First-principles data

Within DFT-r2SCAN, W substituting for Ru at the Σ3 (112)[1-10] symmetric tilt grain boundary in CsCl-type RuAl (one solute atom per 0.87 nm²) (remark: not checked against measurements; the host has moments that may be an artifact) is found to have an E_seg,min (from a substitutional site in bulk RuAl, negative if bound) of -0.70 eV. Within r²SCAN+rVV10 + harmonic transition-state theory on rescaled rev-vdW-DF2 geometries and vibrations, O penetration into Cu(110) (1.8 O/nm², most stable surface site → most stable subsurface site within the top 2.15 Å) is found to have a decadic logarithm of the 200 °C rate coefficient in s⁻¹ of -9.0, a decadic logarithm of the 300 °C rate coefficient in s⁻¹ of -5.2 and a decadic logarithm of the 400 °C rate coefficient in s⁻¹ of -2.5. Within harmonic transition-state theory on r²SCAN+rVV10//rev-vdW-DF2, the reaction HCl* → Cl* + H* on Si-terminated CoSi2(111) precovered with 16.1 Si per nm² (1.12 nm² cell) (remark: the same calculation in rev-vdW-DF2 missed its lab check on clean surfaces' barriers) is found to have a decadic logarithm of the forward rate coefficient in s⁻¹ at 200 °C of 10.2, a decadic logarithm of the forward rate coefficient in s⁻¹ at 300 °C of 10.5, a decadic logarithm of the forward rate coefficient in s⁻¹ at 400 °C of 10.7, a log10 kb (s⁻¹ per site, unit coverages) at 300 °C of -3.3 and a log10 of the reaction probability per gas-surface collision at 300 °C of -2.1. The removal of one surface atom as GaBr3(g) on rearranged form of amorphous InGaZnO4 with OH, after replacing 6.9 OH per nm² by Br (1.16 nm² cell) was studied in RPBE//r²SCAN+rVV10 (remark: not checked against measurements; a rebuilt layer, which a real surface needn't reach; an upper bound; one patch of a glass that a learned potential made), where its removal energy of the most easily removed site found, with surface species providing any ligands equals 0.55 eV. Within r²SCAN-D4//PBE0-D3(BJ), the gas-phase reaction SiH2Cl2 → SiH2Cl + Cl (remark: not checked against measurements) is found to have a ΔH_rxn at 298 K of 450.1 kJ/mol. a regular Si-O bond near the interface of nitrided SiO2 on 4H-SiC(11-20) (0.7 Å into the amorphous SiO2 from interface 1, total charge 0, reaction: Si-O + H2 → Si-H + H-O) was studied in RPBE + transition-state theory with a kT/h prefactor (remark: one path at one site in one model; not checked against measurements), where its order of magnitude, log10(k/s⁻¹), of the forward rate with zero-point vibrational energy correction at 125 °C equals -16.4, its order of magnitude, log10(k/s⁻¹), of the forward rate with zero-point vibrational energy correction at 400 °C equals -4.2, its zero-point-corrected log10 of the reverse reaction rate in s⁻¹ at 125 °C equals 8.6 and its zero-point-corrected log10 of the reverse reaction rate in s⁻¹ at 400 °C equals 10.6. Within scalar-relativistic CCSD(T), an isolated pair of neutral Ga and Ta atoms (lowest electronic state found, relative to the separate atoms) (remark: not checked against measurements) is found to have an E_int at R = 0.9 Å of 269.7 eV. Within PBE0-D3(BJ)//ωB97X-D3(BJ), gaseous SiF2(OEt) (name: ethoxodifluorosilicon) (remark: not checked against measurements) is found to have an ionisation energy (vertical) of 9.31 eV, an adiabatic IP of 7.80 eV, an electron affinity at the fixed neutral geometry of 1.05 eV, an adiabatic electron affinity Eea of 1.91 eV and a vertical photodetachment energy of the anion of 2.81 eV.